{"compound": "PtSe6Sn2", "space_group": "P-31m", "method": "PBEsol", "calculated bandgap [eV]": 0.80}
{"compound": "CsRb2InBrCl3", "space_group": "Pm", "method": "HSE06", "CBM effective mass [m_e]": 0.70}
{"compound": "CGaTi3", "space_group": "Cmcm", "system": "-2.4% uniaxial strain along [001], other dimensions held", "method": "PBEsol", "average DOS within approximately ±0.2 eV of the Fermi level [states/eV per atom]": 0.677, "total energy per atom referenced to zero strain [meV atom⁻¹]": 8.876, "tension-positive uniaxial stress [GPa]": -8.899}
{"compound": "AgAl2CuNi4", "space_group": "Cmmm", "method": "PBEsol", "polycrystalline P-wave velocity [km s⁻¹]": 5.793, "aggregate shear-wave velocity VS [km s⁻¹]": 2.908, "ΘD (elastic) [K]": 425.0}
{"compound": "F6RhY", "space_group": "R-3", "method": "WC", "formation enthalpy [eV/atom]": -2.76}
{"compound": "BMg3N3", "space_group": "P63/mmc", "system": "+1% biaxial strain in the (11-20) plane", "method": "RS-DDH", "calculated lowest direct band-gap energy E_dir [eV]": 3.237}
{"compound": "STaTi", "space_group": "P4/nmm", "method": "HSE06+D3(BJ)", "average DOS within approximately ±0.4 eV of the Fermi level [states/eV per atom]": 0.346, "highest Γ-point phonon frequency of the simulation cell [cm^-1]": 397.5}
{"compound": "S3Sb4SeTe2", "space_group": "R3m", "system": "+1.8% shear strain between [11-20] and [1-100]", "method": "AK13", "calculated bandgap [eV]": 0.34}